Q: What does rev-vdW-DF2//r2SCAN+rVV10 give for RuO4 adsorbed on a full inhibitor layer of 1,2,4-triazole (bound by triazole + OH* → C2H2N3* + H2O; 3.4 per nm²), less one molecule per cell, on a-SiO2 (4.1 OH/nm²) (A = 1.45 nm² per cell) (remark: not checked against measurements; one patch of a glass that a learned potential made; the slab has a lower form)?
A: The molecular adsorption energy (negative if bound) is -0.40 eV.